First-principles data

crystal & symmetry & system & method & remark & result \\
\hline
alpha-Al2O3 & - & silicon incorporated on the aluminum sublattice (Si_Al), net spin moment: 0 μB for charge +1, 1 μB for charge 0 & DFT (r2SCAN) & one charge is never the lowest (negative U) & configuration-coordinate difference ΔQ between the q = +1 and q = 0 equilibrium geometries 2.96 amu^½ Å; largest single-atom relaxation between charge states +1 and 0 0.32 Å \\
the gas-phase dissociation Co(MeCp)(C4H6) → Co(C4H6) + MeCp & - & ligand: butadiene & PBE0-D3(BJ)//ωB97X-D3(BJ) & not checked against measurements; the double hybrid and the other functionals disagree; a ground state's spin is unsure & energy required to break the bond at T = 0 K 3.63 eV \\
interstitial carbon near the interface between nitrided SiO2 and 4H-SiC(11-20) & - & 2.3 Å into the 4H-SiC from interface 2, bonded to 1 C + 1 N + 1 Si at charge +2, bonded to 4 Si at charge -1 & DFT (r2SCAN) & one site in one model; one charge is only metastable; the defect moves or rebonds away from this site; its depth differs with its charge; the same calculation in HSE06 missed its lab check & +2/+1 trap level above the valence band edge of 4H-SiC -0.57 eV \\
tetragonal Al3Ti & I4/mmm & vanadium diffusion by exchange with a vacancy, from substitutional V on the Al sublattice plus an Al vacancy, the most stable pair having V on an Ti site & RPBE on r2SCAN geometries & not checked against measurements; a lower, disordered structure isn't counted; an upper bound; activation energies built on it missed their lab check & E_m in the (001) plane 1.20 eV; upper bound on the barrier to 3D long-range migration, E_m 1.47 eV; highest transition-state energy among the impurity hops, referenced to the ground-state impurity–vacancy complex 0.89 eV \\
AlH(CH3)2(ads) → AlH(CH3)(ads) + CH3(ads) on mixed-terminated (Al/Ru) RuAl(110) & - & - & RPBE//rev-vdW-DF2 & it probably has a faster way to split; the saddle is mainly another motion than the bond's breaking & E_a from the adsorbed reactant 0.07 eV; apparent activation barrier, referenced to the gas-phase reactant -1.90 eV \\
Pd atom occupying an Mo site in amorphous MoN & - & site average & RPBE on r2SCAN geometries & not checked against measurements; a learned potential made the glass; sites were chosen for an easy hop of the host's atom & ΔE‡ for the hop into a neighboring Mo vacancy 0.35 eV \\
m-HfO2 & - & strontium-vacancy pair (Sr_Hf–Vac_O), charge -1, spin 1/2, on the O site with 3 Hf at a mean 2.08 Å, about C1 symmetry, nucleus: O with 3 Hf at 2.05 to 2.16 Å, 3.72 Å from the atom with the most spin & hybrid DFT (HSE06) & - & a_iso(¹⁷O) -9.84 MHz; anisotropic part b of the ¹⁷O hyperfine interaction (A∥ = a_iso + 2b) -1.58 MHz; electric quadrupole interaction constant eQV_zz/h of O-17 1.55 MHz; η_EFG 0.51; net spin within the atom's Voronoi cell 0.041 electrons; spin-up minus spin-down s occupation in the atom's PAW sphere 0.001 electrons \\
amorphous InGaZnO4 surface model (OH coverage = 6.9 nm⁻²) & - & band of the Ga-O stretch of OH bonded to Ga (mixed with the bend of OH bonded to two Zn; the lower in wavenumber of 2 such; 2 modes per cell) at the reacting site before the step O-H* + HfCl4 → O-HfCl3* + HCl, 1.2 nm² surface cell & r2SCAN+rVV10 & such values missed their lab check in r2SCAN+rVV10; one small patch, and a learned potential made the glass & intensity-weighted average harmonic wavenumber 618 1/cm; harmonic freq. (deuterated, H → D) 523 1/cm \\
α-cristobalite SiO2(101) with a single-silanol surface concentration of 4.9 × 10¹⁴ cm⁻² & - & reaction La-O-H* + InMe3 → La-O-InMe2* + CH4 (next cycle's ligand exchange; following O-H* + LaCp3 → O-La(C5H5)2* + CpH and then O-La(C5H5)2* + H2O → O-La(C5H5)(OH)* + CpH and then O-La(C5H5)(OH)* + H2O → O-La(OH)2* + CpH; the grafted La is bonded to two O and two OH of the surface), cell area 1.63 nm² & HSE06-D3(BJ)//r2SCAN+rVV10 with a ωB97M-V cluster correction & r2SCAN+rVV10 missed its lab check on barriers; a higher saddle may lie on the way; the reference surface relaxed to a lower form; the starting fragment isn't quite the equation's & energy barrier relative to the adsorbed reactants 1.10 eV; energy of the transition state with respect to the infinitely separated reactants -0.18 eV; reverse barrier from the adsorbed products 1.76 eV \\
amorphous In-Ga-O with In:Ga = 2:1 & - & In atom (bonded to 6 O at 2.07 to 2.24 Å), undefected host, quenched structure no. 4 & HSE06 on r2SCAN geometries & such values missed their lab check, which had only other elements; a learned potential made the glass & quadrupole coupling constant C_Q of ¹¹⁵In 224 MHz \\
hydroxylated (0001) slab of hexagonal La2O3 bearing 10.0 OH per square nanometer of surface & - & reaction OH* + AcOH → OAc* + H2O (surface group's replacement), 1.20 nm² supercell & r2SCAN+rVV10 & not checked against measurements & E(separated products, best site found) − E(separated reactants) -0.96 eV \\
product-side complex in the gas-phase protolytic ligand exchange RuCl2(CO)3 + HI → RuClI(CO)3 + HCl & - & in the singlet electronic state & ωB97X-D3(BJ) & - & ruthenium–chlorine distance for the bond that the reaction cleaves 2.52 Å; Ru–Cl Mayer BO (bond cleaved in the reaction) 0.47; hydrogen–iodine distance for the bond that the reaction cleaves 3.63 Å; H–I Mayer BO (bond cleaved in the reaction) 0.00; Ru–I separation for the bond created by the reaction 2.66 Å; Mayer bond order of the Ru–I bond formed in the reaction 0.94 \\
wurtzite ZnO & P63mc & Ag on Zn's site next to Sn on Zn's site, charge +1, atom: Sn with 5 O at 1.97 to 2.11 Å, part of the defect & r2SCAN ΔSCF & such values missed their lab check, which had only other elements & Sn 3d XPS chemical shift vs. Sn on the Zn site (q = +2) -1.07 eV; initial-state component of the Sn 3d XPS chemical shift, referenced to tin substituting for zinc in the +2 charge state -1.15 eV; final-state contribution to the Sn 3d core-level shift relative to Sn on the Zn site in charge state +2 0.08 eV \\
Gd-doped monoclinic HfO2 (P21/c) with Gd on 6.25% of cation sites and charge-compensating vacancies on 1.56% of O sites & - & lattice-matched to the polar phase's (001) plane under 0% biaxial strain, own minimum-energy orientation, cation disorder from a single Hf30Gd2O63 SQS & r2SCAN+rVV10 & not checked against measurements & energy above the polar Pca2_1 film -20.1 meV per formula unit \\
a Ga dangling bond (backed by three N) near the interface of SiO2 on the polar faces of Al0.25Ga0.75N & - & 0.6 Å into the Al0.25Ga0.75N from interface 1, the metal face, (0001), of Al0.25Ga0.75N against SiO2, total charge 0, reaction: Ga• + H2O → Ga-OH + H & hybrid DFT (HSE06) & one path at one site in one model; the released atom ends up bonded, not free; the end is hardly a minimum; the products have a lower arrangement; not checked against measurements & activation energy for the reverse reaction, E_a,r 0.03 eV; total-energy change from initial to final state 1.82 eV \\
interstitial H in non-crystalline In-Mg oxide of metal ratio In:Mg = 5:1 & - & - & HSE06 (relaxed in HSE06) & a learned potential made the glass; not checked against measurements; the RPA puts such levels lower in energy & inter-sample SD of the (+1/-1) defect transition level from each charge state's minimum-energy site (non-hydride configurations excluded at q = -1) 0.10 eV \\
Be-doped GaAlAs2 (P-4m2, 6.25% of Al sites substituted, 6.8×10²⁰ cm⁻³) & - & ordered alloy, periodic dopants in charge state q = 0, undoped lattice parameters from r2SCAN, w/o SOC & DFT (r2SCAN) & the same calculation in HSE06 missed its lab check & m_opt,c of the pristine host under rigid-band hole doping to the same carrier concentration 0.482 m₀; optical mass m*_opt normal to c (undoped host, rigid bands, same hole concentration) 0.485 m₀ \\
CH3N(CH2)CH2CH2N(CH3)CH3 adsorbed on (110)-oriented, Al/Co-terminated CoAl after prior adsorption of 4.4 AlCl per nm² & - & supercell area of 0.91 nm² & r2SCAN+rVV10//rev-vdW-DF2 & the same calculation in rev-vdW-DF2 missed its lab check on clean surfaces; the slab's lower magnetic state isn't used & ΔE_f (vs. CH4(g), NH3(g), H2(g)) 5.59 eV; change in adsorption energy relative to the clean surface (positive = weaker binding) 0.37 eV \\
amorphous SrTiO3 & - & reaction Ti-O + NH3 → Ti-NH2 + H-O of one molecule with one Ti-O bond, at one 1.77 Å bond picked for a low transition state, with the attacked Ti bonded to 5 O, and the leaving O to 1 Ti and 3 Sr at angles of 91°, 100° and 147° to the bond & PBE0-D3(BJ) on r2SCAN+rVV10 geometries & barely checked against measurements; a learned potential made the glass; other bonds change too; probably about 0.2 eV too low, to judge by coupled cluster on molecules; the search is unsure in glasses with a metal; includes the molecule's move from another atom, where it may react more easily; the attacked bond doesn't fully break & transition-state energy above the molecule's lowest state beside the bond 0.35 eV \\
amorphous indium gallium zinc oxide with an atomic ratio of In:Ga:Zn = 5:1:6 & - & O atom (of a hydroxyl; neighbours Zn at 2.02 Å (which has 4 O), Zn at 2.04 Å (5 O), In at 2.42 Å (5 O); H at 0.981 Å; 0.98 Å from the defect) at interstitial H (charge -1; as a hydroxyl; nearest metals Zn at 2.3 Å, Zn at 2.6 Å, In at 2.7 Å, In at 2.9 Å and In at 2.9 Å) & DFT (r2SCAN) & such values missed their lab check; a learned potential made the glass; it may ionize in a larger cell; metals trap two of the electrons, and in HSE06 such forms are almost never as stable as charge +1; includes a lasting rearrangement of the glass & C_Q(¹⁷O) -5.51 MHz; quadrupolar asymmetry 0.40 \\
a free-standing (110) film of 4 cation layers cut from rutile (P42/mnm) SnO2 & - & 2×1 cell, with 4 HF taken up on each face per 43 Å² cell & r2SCAN+rVV10 & not checked against measurements & average cation–F bond length for surface F coordinated to 1 cation 1.98 Å; mean q_Bader of surface F bound to 1 cation -0.74 e; average QTAIM charge of surface FH without cation coordination -0.01 e; ⟨d_M–O⟩ for surface μ_3-O 2.06 Å; average q_Bader of surface O bound to 3 cations -1.30 e; ⟨d_M–OH⟩ for surface μ_2-OH 2.07 Å \\
a single Cu adatom at a close-packed step of Pd(100) & - & - & transition-state theory on r2SCAN+rVV10 with PBEsol's prefactor & this method missed its lab check on barriers; the slab's magnetism may be an artefact & k_hop,down per path (T = 25 °C) 4e-05 s⁻¹; k_hop,down per path (T = 100 °C) 0.10 s⁻¹; k_hop,down per path (T = 250 °C) 810 s⁻¹; k_hop,down per path (T = 400 °C) 120000 s⁻¹ \\
XeF2 adsorbed on bare GaAs(110) & - & coverage 0.74 per nm², reacted: split into Xe (unbound), F (on Ga) and F (on As), 2 Xe-F bonds opened & r2SCAN+rVV10 & - & nonlocal dispersion contribution to the adsorption energy -0.21 eV \\
4H-SiC & - & magnesium-nitrogen pair (Mg_Si–N_C), 4H polytype, charge 0, spin 1/2, on the hexagonal site of C and the quasi-cubic site of Si, about C1 symmetry, nucleus: Si with 4 C at 1.85 to 1.89 Å, 1.85 Å from the atom with the most spin & r2SCAN on HSE06 geometries & - & net spin within the atom's Voronoi cell -0.002 electrons \\
reaction of Ta(OH)2Br3 with H2O to form Ta(OH)3Br2 and HBr in the gas phase & - & - & transition-state theory with Eckart tunneling on PBE0-D3(BJ)//ωB97X-D3(BJ) & the same calculation in ωB97M-V missed its lab check on rates; a lower saddle may exist & log10 k at 100 °C (high-pressure limit, k in cm³ molecule⁻¹ s⁻¹) -13.4; log10 k at 200 °C (high-pressure limit, k in cm³ molecule⁻¹ s⁻¹) -13.6; log10 k at 300 °C (high-pressure limit, k in cm³ molecule⁻¹ s⁻¹) -13.7; log10 k at 400 °C (high-pressure limit, k in cm³ molecule⁻¹ s⁻¹) -13.7 \\
Pb adatom on free-standing 1H-WSe2 monolayer with a WSe_6 vacancy, one W removed with all six nearest Se & - & adsorption minimum, periodically repeated 74-atom sheet & HSE06+rVV10 on r2SCAN+rVV10 geometries & - & HOMO energy relative to the vacuum level on the atom's side -5.54 eV; lowest unoccupied molecular orbital (LUMO) energy with respect to the vacuum on the atom's side of the sheet -4.88 eV \\
bare β-Si3N4(0001) & - & C atom (bonded to 2 H and C, and to Si of the surface) of intact adsorbed C2H4, coverage 0.67 per nm² & HSE06 ΔSCF on r2SCAN+rVV10 geometries & its lab check passed, but had no case like this; the surface is metastable, as it has a lower form & C 1s core-level binding energy (CLBE, from the surface's pre-adsorption vacuum level, aligned to one measured peak) 289.41 eV \\
hydroxylated (001) surface of monoclinic ZrO2 with 7.5 bridging OH groups per nm² & - & surface O atom (bonded to 2 Zr; accepting an H bond from N; 0.8 Å below the adsorbate-free surface's top heavy atom) beside reacted Hf(NMe2)4 (turned into C8H26HfN4 (with H2 from the slab, on O)), adsorbate coverage of 0.93 per nm² & PBEsol ΔSCF on r2SCAN+rVV10 geometries & its lab check passed, but had no case like this; other products may be lower & O 1s core-level binding energy (CLBE, from the surface's pre-adsorption vacuum level, aligned to one measured peak) 534.35 eV; O 1s binding energy shift relative to the substrate peak -0.78 eV \\
orthorhombic Si2N2O & Cmc21 & copper incorporated on the silicon sublattice (Cu_Si), net spin moment: 1 μB for charge -2, 0 μB for charge -3 & DD-r2SCAN & such values missed their lab check & vertical optical emission energy, conduction band to defect, charge -2 before capture 0.40 eV; optical ionization energy (vertical) for electron detrapping from charge -3 2.01 eV; vertical luminescence energy for valence-band hole capture, initial defect charge -3 6.04 eV; E_abs for hole photoemission to the valence band from q = -2 (vertical) 7.64 eV \\
bixbyite Dy2O3 & - & chromium incorporated on the dysprosium sublattice (Cr_Dy), at the 8a Wyckoff position, CN = 6 (O), d_avg = 2.28 Å, growth conditions most favourable for incorporation, Δμ(Cr) = -4.84 eV, Δμ(Dy) = -7.83 eV, zero = pure element & r2SCAN with HSE06 band edges & the guest's 4f shell is frozen; not checked against measurements & formation energy at the VBM for charge state -3 17.48 eV; formation energy (E_F = E_g/2) 1.48 eV \\
Al2O3 on Al0.25Ga0.75N(0001) & - & Al atom (bonded to 4 O at 1.86 to 2.08 Å; 1.6 Å from the defect's centre; 4.1 Å into the amorphous Al2O3 from the interface at the Ga face (0001) of Al0.25Ga0.75N) at an O vacancy (charge 0; 3.6 Å into the amorphous Al2O3 from the interface at the Ga face (0001) of Al0.25Ga0.75N) in a stack & r2SCAN ΔSCF on HSE06 geometries & atoms' shifts narrowly missed their lab check; one small model of the interface; the glass has partly ordered; the frozen core made Al's shifts 12% off in test molecules & E_B(Al 2p, with defect) − E_B(Al 2p, same atom without defect) -0.96 eV \\
bare Ru(0001) surface & - & band of the symmetric C-H stretch of CH3 bonded to three Ru (one mode per cell) at the reacting site after the step OMe* → O* + CH3* (earlier: OMe is adsorbed alone), 1.0 nm² surface cell & DFT (PBEsol) & not checked against measurements; the product may have lower forms & IR band intensity per simulation cell (electric field along the surface normal) 0.2 km/mol \\